Calculations on amorphous Si81La10B9 oxynitride with 77% N with r²SCAN+rVV10 (remark: a learned potential made the glass) yield a density of 3.272 g/cm³, a Young's modulus of 160.815 GPa, a mean coordination of the cations of 4.149, a mean bond length of 1.842 Å and a formation energy of -1.510 eV/atom.
With a learned potential, we obtain for a-Se41.5Ge37Ga13S8.5 a density of 4.561 g/cm³, a number density of 38.449 atoms/nm³ and a mean coordination of 3.165.